SrRuO3 (I4/mcm) was studied in GGA-PBEsol (remark: doubtful: it includes the strain energy of another functional's geometry), where its formation energy from the elements equals -1.86 eV atom⁻¹.
Within WC, RbLiH2 (P4/mmm) (remark: doubtful: it includes the strain energy of another functional's geometry) is found to have a formation energy from the elements of -0.02 eV atom⁻¹.
Hf2Sn2S5Se3 (Pm) was studied in r²SCAN+D3(BJ), where its formation energy from the elements equals -1.09 eV atom⁻¹.
Within GGA-PBEsol, Ba2TiSnO6 (#225) is found to have a formation energy from the elements of -2.75 eV atom⁻¹.
Within LAK, Al2AsSb (R3m) (remark: doubtful: it includes the strain energy of another functional's geometry) is found to have a formation energy from the elements of -0.36 eV atom⁻¹.
B2AlN3 (#146) was studied in r²SCAN, where its formation energy from the elements equals -1.11 eV atom⁻¹.
Li2Au2Sn2Sb3As (#42) was studied in SevenNet-l3i5 (machine-learned potential), where its formation energy from the elements equals -0.22 eV atom⁻¹.
FeCoMn2 (Fm-3m) was studied in GGA-PBEsol (remark: doubtful), where its formation energy from the elements equals 0.06 eV atom⁻¹.
MoWAl2N4 (#156) was studied in GGA-PBEsol, where its formation energy from the elements equals -0.74 eV atom⁻¹.
Within GGA-PBE, VNb5N6 (P-6m2) is found to have a formation energy from the elements of -1.12 eV atom⁻¹.
cubic potassium manganese fluoride was studied in LDA (remark: not the ground state; doubtful: it includes the strain energy of another functional's geometry), where its formation energy from the elements equals -2.70 eV atom⁻¹.
Within PET-OMAD-S (machine-learned potential), Ge3C (P-4m2) is found to have a formation energy from the elements of 0.48 eV atom⁻¹.
Within GGA-PBEsol, Cd3SSeTe (#44) is found to have a formation energy from the elements of -0.50 eV atom⁻¹.
Within GGA-PBEsol, a sheet of TaWSe4 is found to have a formation energy from the elements of -0.67 eV atom⁻¹.
Within optB86b-vdW, TiSi3O8 (#81) (remark: doubtful: it includes the strain energy of another functional's geometry) is found to have a formation energy from the elements of -2.95 eV atom⁻¹.
Within AM05, Ga3PAs2 (P3m1) is found to have a formation energy from the elements of -0.35 eV atom⁻¹.